First-principles data

According to LAK, Hf2Al3 [Fdd2] (r2SCAN structure, axes c < a < b) has an average carrier speed at the Fermi level of 4.68 ×10⁵ m/s.

At the HSE06 hybrid DFT level, Nb5Te4 [I4/m, no. 87] (r2SCAN structure) shows an average carrier speed at the Fermi level of 4.48 ×10⁵ m/s.

At the r2SCAN meta-GGA level, Ga3Hf2 [Fdd2, no. 43] (r2SCAN structure, axes c < a < b) shows an average carrier speed at the Fermi level of 4.81 ×10⁵ m/s.

According to r2SCAN + spin-orbit coupling, InLa2Pd2 [P4/mbm, no. 127] (r2SCAN structure) has an average carrier speed at the Fermi level of 4.34 ×10⁵ m/s.

According to r2SCAN + spin-orbit coupling, IrSi3Y [I4mm, no. 107] (r2SCAN structure) has an average carrier speed at the Fermi level of 7.00 ×10⁵ m/s.

According to r2SCAN + spin-orbit coupling, Lu3Os [Pnma, no. 62] (r2SCAN structure, axes c < a < b) has an average carrier speed at the Fermi level of 2.28 ×10⁵ m/s.

According to r2SCAN + spin-orbit coupling, Au2Sc2Sn [P4/mbm, no. 127] (r2SCAN structure) has an average carrier speed at the Fermi level of 6.22 ×10⁵ m/s.

At the LAK level, YPb2 [Cmcm] (r2SCAN structure, axes c < a < b) shows an average carrier speed at the Fermi level of 8.80 ×10⁵ m/s.